[PET-OMAD-S (machine-learned potential)] SnHg3S4 (No. 121): E_form = -0.17 eV/atom
[LDA] Pt2CuAl (No. 139), (100) surface, slab thickness = 8.0 Å: computed bandgap energy = 0.00 eV
[HSE06] BeSiSb2 (No. 122), (110) surface, slab thickness = 12.3 Å (remark: doubtful: it includes the strain energy of another functional's geometry): specific surface energy = 0.83 J m-2
[PBEsol] Hf6In2N (No. 225), neutral missing hafnium atom, simulation box of 36 atoms: density of states within about 0.4 eV of the Fermi energy = 0.807 states/eV per atom